Computed values

[r²SCAN] Sc₆In₃P₂N (C2/m, no. 12): mean bond length at the N site for 6-fold coordination = 2.298 Å, mean bond length at the P site for 6-fold coordination = 2.536 Å
[r²SCAN] Hf2Ti4CN3 (C2): mean bond length at the N site for 6-fold coordination = 2.139 Å, mean bond length at the C site for 6-fold coordination = 2.144 Å